First-principles data

ZrV2N3 (I4/mmm, No. 139) was studied in GGA-PBE, where its density of states within about 0.2 eV of the Fermi energy equals 0.678 states/eV per atom.

Mn6AlGaC2 (Fm-3m, No. 225) (+0.8% [111] uniaxial strain) was studied in CHGNet 0.3.0 (machine-learned potential), where its volume per atom equals 11.0 A^3/atom.

Within HSE06@PBE, RbGaO2 (Fd-3m, No. 227) (-1% (001) biaxial strain) is found to have a calculated energy band gap of 4.29 eV.

Within GGA-PBEsol, Zn4HfSnO8 (P2/m, No. 10) is found to have a harmonic mean of the directional hole effective masses of 1.207 m_0.

Within PBE+D3(BJ), Bi2Sb2S3Se3 (R3m, No. 160) (3 GPa) is found to have a calculated energy band gap of 0.16 eV.

Hf2Ir3Pt3B2 (P4mm, No. 99) was studied in r²SCAN, where its ΔE_f equals -0.66 eV per atom.

NbTi3O8 (C2/m, No. 12) (-2.4% (100) biaxial strain) was studied in GFN1-xTB (tight binding) (remark: doubtful: the average over energy may be far from the value at the Fermi level itself, and can even change the other way), where its density of states within about 0.4 eV of the Fermi energy equals 0.384 states/eV per atom.

Cu2CdSnO4 (P-3m1, No. 164) (+1.5% (0001) biaxial strain) was studied in GGA-PBEsol (remark: doubtful: the average over energy may be far from the value at the Fermi level itself, and can even change the other way), where its density of states within about 0.2 eV of the Fermi energy equals 0.439 states/eV per atom.

Measurements on SiC (P63mc) find a formation enthalpy of -66.6 kJ/mol (4H). Within GGA-PBE, 4H-SiC (P63mc) (started as P63mc) is found to have a ΔE_f of -0.27 eV per atom.

Within r2SCAN+D3(BJ)-ATM+SOC, InGaN2 (Pna2_1, No. 33) (remark: doubtful: it includes the strain energy of another functional's geometry) is found to have a ΔE_f of -0.39 eV per atom.

W3Al (Pm-3n) was studied in GGA-PBEsol, where its longitudinal sound speed in the polycrystalline material equals 5.450 km s⁻¹, its transverse sound velocity v_t of the polycrystalline aggregate equals 3.093 km s⁻¹ and its Debye temperature Θ_D from the average sound velocity equals 413.3 K.

In3Al2NAs4 (R3m) was studied in GFN1-xTB (tight binding), where its volume per atom equals 22.4 A^3/atom.